DFT results

crystal; space group; case; method; remark; result; expt.
sodium niobium sulfide NaNbS6; #9; neutral interstitial helium atom, 32-atom supercell; hybrid DFT (HSE06); -; "computed maximum gap around the Fermi energy 2.554 eV; computed energy of the lowest unoccupied state relative to the highest occupied state 2.554 eV"; -
ZrS2Br2; -; neutral zirconium vacancy in a sheet, 30-atom supercell; HISS; -; "computed maximum gap around the Fermi energy 2.551 eV; computed energy of the lowest unoccupied state relative to the highest occupied state 0.230 eV"; -
Cu2CdSnSe3Te; #8; -; DFT (LDA); -; "computed maximum gap around the Fermi energy 0.388 eV; computed energy of the lowest unoccupied state relative to the highest occupied state 0.000 eV"; -
Cu2ZnSnS4; I-42m; -; hybrid DFT (HSE06); -; "computed maximum gap around the Fermi energy 1.220 eV; computed energy of the lowest unoccupied state relative to the highest occupied state 1.220 eV"; -
InGa7P8; R3m; -; sX-LDA; -; "computed maximum gap around the Fermi energy 1.567 eV; computed energy of the lowest unoccupied state relative to the highest occupied state 1.567 eV"; -
Al2B3N5; I-4m2; In substituting for B (site 2 of 2), 6.67% In; B3PW91; -; "computed maximum gap around the Fermi energy 4.226 eV; computed energy of the lowest unoccupied state relative to the highest occupied state 4.226 eV"; -
uranium palladium sulfide UPd2S4; #15; neutral sulfur antisite on the palladium site, 28-atom supercell; TPSSh; -; "computed maximum gap around the Fermi energy 0.657 eV; computed energy of the lowest unoccupied state relative to the highest occupied state 0.657 eV; M_tot per cell 8 μ_B; largest on-site spin moment 2.004 μ_B"; -
TlC4O2F2; #2; phosphorus on the oxygen site (site 2 of 2), 12.5% P doping; DFT (r2SCAN); -; "computed maximum gap around the Fermi energy 0.809 eV; computed energy of the lowest unoccupied state relative to the highest occupied state 0.699 eV"; -
Ba2WO3F4; Cc; Se substituting for O (site 3 of 3), 1 in 12; hybrid DFT (HSE06); -; "computed maximum gap around the Fermi energy 3.489 eV; computed energy of the lowest unoccupied state relative to the highest occupied state 3.489 eV"; -
Ga3N2P; #146; manganese on the gallium site (next to 3 N and 1 P), on 1 of 24 sublattice sites; evGW@r²SCAN; doubtful; "computed maximum gap around the Fermi energy 0.958 eV; computed energy of the lowest unoccupied state relative to the highest occupied state 0.958 eV"; -
LiNbO3-type zinc metastannate; -; magnesium on the zinc site, on 1 of 8 sublattice sites; DD-r²SCANH; -; "computed maximum gap around the Fermi energy 4.233 eV; computed energy of the lowest unoccupied state relative to the highest occupied state 4.233 eV"; undoped ZnSnO3 (R3c): band gap 3.4 eV
cesium potassium indium iodide CsKIn2I4; #10; neutral potassium antisite on the indium site (site 2 of 2), 32-atom supercell; DFT (PBEsol); -; "computed maximum gap around the Fermi energy 2.190 eV; computed energy of the lowest unoccupied state relative to the highest occupied state 2.190 eV"; -